Ni7O8 (Cmmm, no. 65), double counting: following, bands: r2scan, kelvin: 600, wavelength: 633 by r2SCAN+DMFT at 600 K with a U on the anions => reflectance at a wavelength of 633 nm from dynamical mean-field theory 13 %, absorption coefficient at a wavelength of 633 nm from dynamical mean-field theory 5.2 per μm, photon energy at which an insulator's DMFT absorption coefficient reaches 5 μm⁻¹ 1.9 eV, DMFT solar absorptance of an insulating film 200 nm thick 53 %